Q: What does r²SCAN give for CaPt3P in P4/nmm, No. 129?
A: The unscreened free-electron (Drude) plasma energy is 3.68 eV, the minimum Drude plasma frequency over polarization directions is 3.39 eV, the energy of the lowest-lying plasmon is 13.69 eV, the negative of the ratio of the real to the imaginary part of the permittivity at 633 nm is 0.02, the fraction of incident sunlight absorbed by an opaque specimen is 44 % and the visible light transmittance of a 10 nm film is 21 %.

Q: What does r²SCAN give for MgNi4Ag in F-43m?
A: The unscreened free-electron (Drude) plasma energy is 4.45 eV, the negative of the ratio of the real to the imaginary part of the permittivity at 633 nm is 0.52, the fraction of incident sunlight absorbed by an opaque specimen is 33 %, the visible light transmittance of a 10 nm film is 28 % and the average interband dielectric loss factor ε″ over the 800–2500 nm band is 49.

Q: What does r2SCAN+rVV10 give for CoNbTe5 in Cmcm, No. 63?
A: The unscreened free-electron (Drude) plasma energy is 2.84 eV, the minimum Drude plasma frequency over polarization directions is 1.95 eV, the energy of the lowest-lying plasmon is 18.39 eV, the fraction of incident sunlight absorbed by an opaque specimen is 54 %, the visible light transmittance of a 10 nm film is 31 % and the hyperbolic window width is 0.00 eV.

Task: estimate the r²SCAN result for YRh2Ga2 in I4/mmm, No. 139.
Answer: unscreened free-electron (Drude) plasma energy 5.08 eV, minimum Drude plasma frequency over polarization directions 4.43 eV, energy of the lowest-lying plasmon 14.37 eV, negative of the ratio of the real to the imaginary part of the permittivity at 633 nm 0.08, fraction of incident sunlight absorbed by an opaque specimen 41 % and visible light transmittance of a 10 nm film 27 %

Task: estimate the r²SCAN result for Co3CrN4 in I-42m.
Answer: unscreened free-electron (Drude) plasma energy 1.92 eV, minimum Drude plasma frequency over polarization directions 1.74 eV, energy of the lowest-lying plasmon 10.23 eV, negative of the ratio of the real to the imaginary part of the permittivity at 633 nm 0.01, fraction of incident sunlight absorbed by an opaque specimen 41 % and visible light transmittance of a 10 nm film 23 %

Task: estimate the r2SCAN+rVV10 result for PtV2S6 in C2/m.
Answer: unscreened free-electron (Drude) plasma energy 1.90 eV, minimum Drude plasma frequency over polarization directions 0.50 eV, energy of the lowest-lying plasmon 7.58 eV, fraction of incident sunlight absorbed by an opaque specimen 60 %, visible light transmittance of a 10 nm film 37 % and hyperbolic window width 0.00 eV

Q: What does r²SCAN give for Th8Al4H11 in P-42m, No. 111?
A: The unscreened free-electron (Drude) plasma energy is 1.38 eV, the energy of the lowest-lying plasmon is 14.75 eV, the negative of the ratio of the real to the imaginary part of the permittivity at 633 nm is 0.27, the fraction of incident sunlight absorbed by an opaque specimen is 39 %, the visible light transmittance of a 10 nm film is 24 % and the hyperbolic window width is 0.00 eV.

Task: estimate the r²SCAN result for HfZr2Cu4Si4 in Immm, No. 71.
Answer: unscreened free-electron (Drude) plasma energy 3.51 eV, minimum Drude plasma frequency over polarization directions 3.12 eV, energy of the lowest-lying plasmon 17.63 eV, fraction of incident sunlight absorbed by an opaque specimen 48 %, visible light transmittance of a 10 nm film 20 % and hyperbolic window width 0.00 eV